First-principles data

Compound; Space group; Method; DOS near E_F (about ±0.2 eV) [states/eV per atom]; Fermi velocity averaged over the Fermi surface [10⁵ m/s]
gamma-titanium monohydride; #131; LDA (VWN); 0.617; 2.409